Simulation summary

compound	case	theory	remark	result
non-crystalline In–Ga–Zn oxide with [In]:[Ga]:[Zn] = 3:2:1	In atom (neighbours O at 2.04, 2.13, 2.22, 2.43 and 2.60 Å; H at 1.79 Å; nearest metal Ga at 3.14 Å; 1.79 Å from the defect) at interstitial H (charge -1; as H on metal; nearest metals In at 1.8 Å, Ga at 1.9 Å, Ga at 2.3 Å, In at 2.6 Å and Ga at 3.7 Å)	r²SCAN ΔSCF	not checked against measurements; a learned potential made the glass; usually not the lowest form at this charge; includes a lasting rearrangement of the glass; without the cell's charged background, about 0.2 eV higher per unit of positive charge	In 3d BE shift vs. mean In BE of the defect-free film 0.26 eV
amorphous In2O3	In atom (with a share of the trapped electrons; neighbours O at 2.15, 2.15, 2.18, 2.21 and 2.45 Å; nearest metal In at 2.86 Å; 2.67 Å from the defect) at interstitial H (charge -1; as a hydroxyl; nearest metals In at 2.4 Å, In at 2.5 Å, In at 2.7 Å, In at 2.9 Å and In at 2.9 Å)	HSE06 ΔSCF on r²SCAN geometries	not checked against measurements; a learned potential made the glass; it may ionize in a larger cell; metals trap two of the electrons, and in HSE06 such forms are almost never as stable as charge +1; includes a lasting rearrangement of the glass; without the cell's charged background, about 0.2 eV higher per unit of positive charge	In 3d BE shift vs. mean In BE of the defect-free film -0.89 eV
non-crystalline In–Ga–Zn oxide with [In]:[Ga]:[Zn] = 2:1:1	In atom (neighbours O at 2.07, 2.10, 2.12, 2.21 and 2.22 Å; nearest metal Zn at 3.15 Å), defect-free, melt-quenched sample 8	HSE06 ΔSCF on r²SCAN geometries	not checked against measurements; a learned potential made the glass	In 3d BE shift vs. mean In BE of the defect-free film -0.07 eV
non-crystalline In–Ga–Zn oxide with [In]:[Ga]:[Zn] = 5:1:3	In atom (with a share of the trapped electrons; neighbours O at 2.11, 2.19, 2.20 and 2.22 Å; nearest metal In at 2.96 Å; 1.9 Å from the defect) at an O vacancy (charge 0; the missing O was bonded to 4 In; nearest metals In at 1.8 Å, In at 1.9 Å, In at 1.9 Å, In at 3.6 Å and In at 3.7 Å)	LAK ΔSCF on r²SCAN geometries	not checked against measurements; a learned potential made the glass	In 3d BE shift vs. mean In BE of the defect-free film -0.16 eV
non-crystalline In–Ga–Zn oxide with [In]:[Ga]:[Zn] = 1:1:2	In atom (neighbours O at 2.04, 2.05, 2.07 and 2.14 Å; nearest metal Zn at 3.03 Å; 2.16 Å from the defect) at an O vacancy (charge +2; the missing O was bonded to 1 In, 1 Ga and 1 Zn; nearest metals In at 2.2 Å, Ga at 2.3 Å, Zn at 2.4 Å, Zn at 3.2 Å and Zn at 3.3 Å)	r²SCAN ΔSCF	not checked against measurements; a learned potential made the glass; without the cell's charged background, about 0.2 eV higher per unit of positive charge	In 3d BE shift vs. mean In BE of the defect-free film 0.84 eV
amorphous ternary oxide containing indium and zinc in a mole ratio of 1 to 1	In atom (with a share of the trapped electrons; neighbours O at 2.12, 2.13, 2.14 and 2.24 Å; nearest metal Zn at 2.66 Å; 3.12 Å from the defect) at interstitial H (charge -1; as a hydroxyl; nearest metals In at 2.5 Å, In at 2.7 Å, In at 2.8 Å, In at 2.8 Å and In at 3.1 Å)	HSE06 ΔSCF on r²SCAN geometries	not checked against measurements; a learned potential made the glass; it may ionize in a larger cell; metals trap two of the electrons, and in HSE06 such forms are almost never as stable as charge +1; without the cell's charged background, about 0.2 eV higher per unit of positive charge	In 3d BE shift vs. mean In BE of the defect-free film -0.90 eV
amorphous HfO2 on amorphous In2O3	In atom (bonded to 5 O at 2.03 to 2.28 Å; 4.2 Å from the defect's centre; 3.1 Å into the amorphous In2O3 from the interface) at an O vacancy with added N (charge +5; 0.4 Å into the amorphous In2O3 from the interface) in a stack	PBEsol ΔSCF on HSE06 geometries	atoms' shifts narrowly missed their lab check; one small model of the interface; includes a wider rearrangement of the stack; an unsure alignment; atoms move off their sites; the passivant doesn't stay bonded at the defect; a lower structure may be missing	In 3d core-level shift relative to the same atom in the defect-free structure 0.45 eV; initial-state In 3d binding energy shift relative to the same atom in the defect-free structure 0.52 eV; ΔE$_{B}$^final(In 3d), screening term only, vs. the same atom without the defect -0.07 eV
amorphous In-Zn oxide (In:Zn = 1:5)	In atom (with a share of the trapped electrons; neighbours O at 2.09, 2.15, 2.22 and 2.27 Å; nearest metal Zn at 2.61 Å; 2.78 Å from the defect) at interstitial H (charge -1; as a hydroxyl; nearest metals Zn at 2.3 Å, Zn at 2.5 Å, Zn at 2.5 Å, Zn at 2.5 Å and In at 2.8 Å)	r²SCAN ΔSCF	not checked against measurements; a learned potential made the glass; it may ionize in a larger cell; metals trap two of the electrons, and in HSE06 such forms are almost never as stable as charge +1; includes a lasting rearrangement of the glass; without the cell's charged background, about 0.2 eV higher per unit of positive charge	In 3d BE shift vs. mean In BE of the defect-free film -0.75 eV
non-crystalline In–Ga–Zn oxide with [In]:[Ga]:[Zn] = 1:4:1	In atom (with a share of the trapped electrons; neighbours O at 2.16, 2.20 and 2.28 Å; nearest metal Ga at 2.83 Å; 2.54 Å from the defect) at interstitial H (charge -1; as a hydroxyl; nearest metals Ga at 2.4 Å, Ga at 2.5 Å, In at 2.5 Å, Ga at 3.3 Å and Ga at 3.5 Å)	r²SCAN ΔSCF	not checked against measurements; a learned potential made the glass; the structure isn't a minimum in HSE06; metals trap two of the electrons, and in HSE06 such forms are almost never as stable as charge +1; includes a lasting rearrangement of the glass; without the cell's charged background, about 0.2 eV higher per unit of positive charge	In 3d BE shift vs. mean In BE of the defect-free film -0.70 eV
amorphous In-Zn oxide (In:Zn = 2:1)	In atom (with a share of the trapped electrons; neighbours O at 2.15, 2.25, 2.31 and 2.31 Å; nearest metal In at 2.77 Å; 2.65 Å from the defect) at interstitial H (charge -1; as a hydroxyl; nearest metals In at 2.5 Å, Zn at 2.5 Å, In at 2.6 Å, In at 2.7 Å and In at 3.0 Å)	r²SCAN ΔSCF	not checked against measurements; a learned potential made the glass; it may ionize in a larger cell; metals trap two of the electrons, and in HSE06 such forms are almost never as stable as charge +1; without the cell's charged background, about 0.2 eV higher per unit of positive charge	In 3d BE shift vs. mean In BE of the defect-free film -0.08 eV
non-crystalline In–Ga–Zn oxide with [In]:[Ga]:[Zn] = 3:1:1	In atom (with a share of the trapped electrons; neighbours O at 2.17, 2.18 and 2.19 Å; nearest metal Zn at 3.01 Å; 1.89 Å from the defect) at an O vacancy with one H 2.7 Å away (charge -1; as H on metal; the missing O was bonded to 4 In; the metals nearest to the vacant site are In at 1.9 Å, In at 2.3 Å, In at 2.6 Å, In at 2.7 Å and In at 2.8 Å)	HSE06 ΔSCF on r²SCAN geometries	not checked against measurements; a learned potential made the glass; it may ionize in a larger cell; metals trap two of the electrons, and in HSE06 such forms are almost never as stable as charge +1; without the cell's charged background, about 0.2 eV higher per unit of positive charge	In 3d BE shift vs. mean In BE of the defect-free film -0.69 eV
non-crystalline In–Ga–Zn oxide with [In]:[Ga]:[Zn] = 10:1:1	In atom (neighbours O at 2.12, 2.13, 2.13 and 2.15 Å; H at 1.95 Å; nearest metal In at 3.33 Å; 1.95 Å from the defect) at an O vacancy holding one H (charge +1; as H on metal; the missing O was bonded to 4 In; nearest metals In at 2.1 Å, In at 2.1 Å, In at 2.5 Å, In at 2.9 Å and Zn at 3.7 Å)	HSE06 ΔSCF on r²SCAN geometries	not checked against measurements; a learned potential made the glass; without the cell's charged background, about 0.2 eV higher per unit of positive charge	In 3d BE shift vs. mean In BE of the defect-free film 0.48 eV
ZB indium phosphide	(P$_\text{In}$ + O$_\text{P}$) complex, charge +1, atom: In with 1 O at 2.17 Å and 3 P at 2.55 to 2.58 Å, 2.2 Å from the defect	r²SCAN ΔSCF	such values missed their lab check, which had only other elements; one k-point can split like atoms by about 0.3 eV	ΔE$_{B}$(In 3d) relative to the perfect crystal 0.37 eV; initial-state contribution to the In 3d core-level shift relative to the perfect crystal 0.22 eV; ΔE$_{B}$(In 3d) due to final-state effects (vs. the pristine host) 0.15 eV
amorphous InGaZnO$_{4}$ with an amorphous Al$_{2}$O$_{3}$ overlayer	In atom (bonded to 1 N at 2.12 Å and 5 O at 2.17 to 2.45 Å; bonded to the added N; 1.0 Å into the amorphous InGaZnO4 from the interface) at an O vacancy with added N (charge -1; 0.1 Å into the amorphous InGaZnO4 from the interface) in a stack	HSE06 ΔSCF	atoms' shifts narrowly missed their lab check; one small model of the interface; includes a wider rearrangement of the stack	indium 3d binding energy minus its average over the interior of the amorphous InGaZnO$_{4}$ lacking the defect -0.65 eV
amorphous In-Ga-Zn oxide (In:Ga:Zn = 3:1:2)	In atom (with a share of the trapped electrons; neighbours O at 2.15, 2.21, 2.24, 2.28 and 2.40 Å; nearest metal In at 2.78 Å; 2.86 Å from the defect) at interstitial H (charge -1; as a hydroxyl; nearest metals Ga at 2.3 Å, Zn at 2.5 Å, In at 2.6 Å, In at 2.8 Å and Zn at 2.8 Å)	HSE06 ΔSCF on r²SCAN geometries	not checked against measurements; a learned potential made the glass; it may ionize in a larger cell; metals trap two of the electrons, and in HSE06 such forms are almost never as stable as charge +1; without the cell's charged background, about 0.2 eV higher per unit of positive charge	In 3d BE shift vs. mean In BE of the defect-free film -0.65 eV
amorphous HfO2 on amorphous InGaZnO4	In atom (bonded to 5 O at 2.06 to 2.44 Å and 1 F at 2.11 Å; bonded to the added F; 1.6 Å into the amorphous InGaZnO4 from the interface) at an O vacancy with added F (charge +1; 0.9 Å into the amorphous InGaZnO4 from the interface) in a stack	r²SCAN ΔSCF on HSE06 geometries	atoms' shifts narrowly missed their lab check; one small model of the interface; includes a wider rearrangement of the stack	In 3d core-level shift relative to the same atom in the defect-free structure 0.22 eV